According to HSE06 ΔSCF on r2SCAN+rVV10 geometries, a surface As atom (bonded to 3 In, and to Hf of the adsorbate; 0.4 Å below the adsorbate-free surface's top heavy atom) beside the adsorbed product of the step HfCl4 → HfCl3* + Cl* on bare InAs(110) (coverage 0.64 per nm²) (remark: its lab check passed, but had no case like this; the product may have lower forms) has an As 3d5/2 CLS relative to the substrate component of 0.27 eV.
At the r2SCAN ΔSCF on r2SCAN+rVV10 geometries level, a surface As atom (bonded to 2 Ga and In, and to F of the adsorbate; 0.6 Å below the adsorbate-free surface's top heavy atom) beside reacted XeF2 (split into Xe (with no bond to the surface), F (on Ga) and F (on As)) on bare In0.5Ga0.5As(110) (coverage 0.69 per nm²) (remark: its lab check passed, but had no case like this; the alloy is an ordered stand-in; other products may be lower) shows an As 3d5/2 CLS relative to the substrate component of 1.43 eV, an As 3d5/2 initial-state shift vs. the substrate line of 1.13 eV and a final-state (screening) contribution to the As 3d5/2 binding energy shift from the substrate line of 0.30 eV.